Computed values

Crystal	Space group	Method	Mean distance from the Ni site to its 5 nearest neighbours [Å]
Ni₄ScLuO₈	C2/m	PBEsol	1.913